DFT results

| Crystal | Case | Functional | Remark | Thermochemical threshold energy at 0 K [eV] |
|---|---|---|---|---|
| electron-impact ion-pair formation from gas-phase FeF(CO)$_{3}$ producing FeF(CO)$_{2}$⁻ and CO⁺ | - | PBE0-D3(BJ)//ωB97X-D3(BJ) | not checked against measurements; a ground state's spin is unsure | 12.95 |
| gas-phase ion-pair formation e⁻ + Ru(NMe2)3 → Ru(NMe2)2⁺ + NMe2⁻ + e⁻ | - | r2SCAN-D4//ωB97X-D3(BJ) | not checked against measurements | 8.77 |
| gas-phase DI process e⁻ + MoCl$_{5}$(SH) → 2e⁻ + MoCl$_{5}$⁺ + SH | - | B2GP-PLYP-D3(BJ)//ωB97X-D3(BJ) | not checked against measurements | 10.04 |
| gas-phase dissociative electron attachment e⁻ + GeMe2(NH2)2 → GeMe2(NH2) + NH2⁻ | - | r2SCAN-D4//ωB97X-D3(BJ) | not checked against measurements | 2.93 |
| the gas-phase dissociative electron attachment e⁻ + Ga(NEt2)2 → Ga(NEt2) + NEt2⁻ | - | PBE0-D3(BJ)//ωB97X-D3(BJ) | not checked against measurements | 0.40 |
| fragmentation of the vapor-phase THF complex HfCl$_{4}$(C4H8O) on electron capture into a HfCl$_{4}$⁻ ion and a THF molecule | thf: tetrahydrofuran | PBE0-D3(BJ)//ωB97X-D3(BJ) | not checked against measurements | -0.22 |
| dissociative ionization of gas-phase IF$_{4}$ by electron impact to give IF$_{3}$⁺ + F + 2e⁻ | - | B2GP-PLYP-D3(BJ)//ωB97X-D3(BJ) | not checked against measurements | 12.92 |
| the gas-phase dissociative ionization e⁻ + Ta(NtBu)(NH2)2 → Ta(NH2)2 + NtBu⁺ (rearranged) + 2 e⁻ | - | r2SCAN-D4//ωB97X-D3(BJ) | not checked against measurements | 11.92 |